Computed values

vdW-DF3-opt2 predicts that the (110) surface of Ti2NbC2N (I4mm) (13.0 Å film) has a calculated electronic band gap of 0.00 eV.
r2SCAN+rVV10 gives the (010) surface of Pb6S2SeTe3 (C2/m) (6.6 Å film) a calculated electronic band gap of 0.00 eV.
HSE predicts that a (010) slab of Zr2Ta2MoC5 (Imm2) (6.8 Å thin film) has a calculated electronic band gap of 0.00 eV.
HSE predicts that a (110) slab of LiCu2Si (Fm-3m) (8.0 Å thin film) has a calculated electronic band gap of 0.00 eV.
MN15 gives SrBiCuS2Se (Cmcm) a calculated electronic band gap of 3.74 eV.
HISS predicts that the (110) surface of BeGeSb2 (I-42d) (8.2 Å film) has a calculated electronic band gap of 0.62 eV.
sX-LDA predicts that a (010) slab of TlGeI3 (Pnma) (8.6 Å thin film) has a calculated electronic band gap of 2.72 eV.
r²SCAN gives Lu2NbVO8 (I-4m2) a calculated electronic band gap of 3.71 eV.
TPSSh predicts that SrS6 (C2/c) has a calculated electronic band gap of 2.47 eV.
HSE predicts that PtGaSi (P4/nmm) has a calculated electronic band gap of 0.00 eV.
HSE12s predicts that a (10-10) slab of Ni6Ge2Si (P-62m) (22.2 Å thin film) has a calculated electronic band gap of 0.00 eV.
rev-vdW-DF2 gives MgZn3Se2S2 (Cmm2) a calculated electronic band gap of 1.72 eV.
HSE12 predicts that LaAu3Al3 (Pmmn) has a calculated electronic band gap of 0.00 eV.
HISS predicts that a (100) slab of Ti4CuBi2 (I4/mcm) (10.5 Å thin film) has a calculated electronic band gap of 0.00 eV.
HSE06@PBE predicts that In2AlSb3 (Imm2) has a calculated electronic band gap of 0.78 eV.
HSE predicts that a (010) slab of InGa4P4As (Cm) (7.9 Å thin film) has a calculated electronic band gap of 1.88 eV.